Simulation summary

Within transition-state theory on rev-vdW-DF2//r2SCAN+rVV10, the reaction Mo(cht)(CO)3 → C10H7MoO3* + H* (by C-H scission, on the surface's metal atoms; Mo(cht)(CO)3 = tricarbonyl(cycloheptatriene)molybdenum) at a full inhibitor layer of 3-hexyne (bound by hexyne → C6H9* + ½ H2; 2.8 per nm²), less one molecule per cell, on bare TiN(100) (1.78 nm² cell, gas at 10 Pa) (remark: not checked against measurements; from a constrained structure, not a true saddle; its electronic state is in doubt; other bonds change too; with estimated vibrations) is found to have a Arrhenius activation energy of the reaction from the adsorbed state (250 °C) of 1.52 eV and a log10 of the rate constant of the reaction from the adsorbed state in s⁻¹ (250 °C) of -1.5.

The reaction Hf(MeCp)2Me(OMe) → C14H19HfO* + H* (by C-H scission; Hf(MeCp)2Me(OMe) = methoxo(methyl)bis(methylcyclopentadienyl)hafnium) on clean Ru(0001) (1.01 nm² of surface per supercell) was studied in rev-vdW-DF2//r2SCAN+rVV10 (remark: r2SCAN+rVV10 missed its lab check on barriers; crowded by its periodic images; other bonds change too), where its transition-state energy (relative to the separated reactants) equals -1.73 eV.